{"formula": "Al3Ni", "sg": "Pnma, No. 62", "case": "rearranged defect that replaces one Al with N", "xc": "DFT-r2SCAN", "remark": "not checked against measurements", "formation energy relative to that of interstitial N next to a vacancy of Al, vacancy on the 8d Al site [eV]": -0.67}